PBE gives Ti3VO8 (Cm) an enthalpy of formation of -2.86 eV atom⁻¹.
HSE03 gives a (001)-cut slab of CsI (cesium iodide) (thickness of about 8 Å, with substitution of the outermost Cs by K) a theoretical E_g^dir of 4.495 eV.
GFN1-xTB (tight binding) gives ordered In₀.₇₅Al₀.₂₅N (No. 6) a volume per atom of 16.0 Å^3/atom.
PBEsol predicts that a (101̄0)-oriented surface of 4H-silicon carbide (hydrogen-terminated film, 10.7 Å thick) has an IP of 4.98 eV.
PBE predicts that the (110) surface of LiBeIrCu (F-43m) (3.9 Å film) (remark: doubtful: it includes the strain energy of another functional's geometry) has an E_surf of 1.37 J/m2.
PBE predicts that a neutral Te-on-In antisite (5-fold site) in a sheet of Al₂In₂Se₃Te₃ (calculated in a cell of 20 atoms) (remark: doubtful) has an electron work function of 4.79 eV.
PBEsol gives a (112̄0)-oriented surface of ZnCdNF (No. 156) (film thickness 8.5 Å) an E_surf of 0.67 J/m2.
PBE gives a freestanding sheet of Sn₆ZnMgO₈ (remark: doubtful: it includes the strain energy of another functional's geometry) a mixing enthalpy ΔH_mix with respect to MgSn₃O₄ and ZnSn₃O₄ in the same 2D structure of 0.542 meV per atom.